Simulation summary

Compound; System; Functional; Remark; Result
crystalline BP (F-43m) containing 6.25 Te_P impurities per hundred P sites (2.7×10²¹ cm⁻³); periodic array of neutral dopants, at the undoped r2SCAN lattice, no spin-orbit coupling; LAK on r2SCAN geometries; not checked against measurements; Fermi level above the conduction band edge 0.466 eV
ZnO (hexagonal, P63mc) with 6.25% Mo occupancy on the Zn site (2.6×10²¹ cm⁻³); periodic array of neutral dopants, at the undoped r2SCAN lattice, site symmetry m, no spin-orbit coupling; TASK on r2SCAN geometries; "not checked against measurements; another form is close in energy, and other methods may prefer it; the band is ill-defined, so it's taken as rigid; the Fermi level is uncertain; dopant states pin the Fermi level, so the carrier count is an estimate"; Fermi level above the conduction band edge 1.490 eV
heavily Si-doped GaAlAs2 (P-4m2) with 6.25% substitution on the Ga sublattice (6.8×10²⁰ cm⁻³); ordered alloy, periodic array of neutral dopants, at the undoped r2SCAN lattice, no spin-orbit coupling; HSE06 on r2SCAN geometries; "not checked against measurements; the sampled k-points may miss some valleys"; Fermi level above the conduction band edge (undoped host with as many electrons in jellium) 0.395 eV
I-doped ZnTe (F-43m, 2.8×10²⁰ cm⁻³, 1.56% of Te sites substituted); periodic array of neutral dopants, at the undoped r2SCAN+rVV10 lattice, no spin-orbit coupling; r²SCAN; not checked against measurements; "Fermi level above the conduction band edge (undoped host with as many electrons in rigid bands) 0.485 eV; density of states at the Fermi level (undoped host with as many electrons in rigid bands) 2.6e+21 per eV per cm³"
Te-doped GaP (F-43m, 3.9×10²⁰ cm⁻³, 1.56% of P sites substituted); periodic array of neutral dopants, at the undoped r2SCAN lattice, no spin-orbit coupling; LAK on r2SCAN geometries; "not checked against measurements; the sampled k-points may miss some valleys"; Fermi level above the conduction band edge 0.135 eV
α-Ga2O3 (R-3c) with Hf at 3.12% of the Ga positions and a dopant density of 1.3 × 10²¹ /cm³; periodic array of neutral dopants, at the undoped r2SCAN lattice, no spin-orbit coupling; HSE06 on r2SCAN geometries; not checked against measurements; "Fermi level above the conduction band edge (undoped host with as many electrons in rigid bands) 1.294 eV; density of states at the Fermi level (undoped host with as many electrons in rigid bands) 1.9e+21 per eV per cm³"
Sn-doped AlP (F-43m, 7.6×10²⁰ cm⁻³, 3.12% of Al sites substituted); periodic array of neutral dopants, at the undoped r2SCAN lattice, no spin-orbit coupling; TASK on r2SCAN geometries; not checked against measurements; "Fermi level above the conduction band edge (undoped host with as many electrons in rigid bands) 0.370 eV; density of states at the Fermi level (undoped host with as many electrons in rigid bands) 3.5e+21 per eV per cm³"
Br_S-doped cubic ZnS (F-43m) at 3.12% S-site occupancy (8.0×10^20 cm^-3); periodic array of neutral dopants, at the undoped r2SCAN lattice, no spin-orbit coupling; HSE06 on r2SCAN geometries; not checked against measurements; "Fermi level above the conduction band edge (undoped host with as many electrons in rigid bands) 1.032 eV; density of states at the Fermi level (undoped host with as many electrons in rigid bands) 2.6e+21 per eV per cm³"
Ia-3 phase of In2O3 with tantalum incorporated at 1.56% of its indium sites (4.8×10²⁰ dopants per cm³); periodic array of neutral dopants, site beside 6 O, at the undoped r2SCAN lattice, site symmetry 2, no spin-orbit coupling; TASK on r2SCAN geometries; "not checked against measurements; another form is close in energy, and other methods may prefer it"; "Fermi level above the conduction band edge (undoped host with as many electrons in rigid bands) 1.110 eV; density of states at the Fermi level (undoped host with as many electrons in rigid bands) 1.6e+21 per eV per cm³"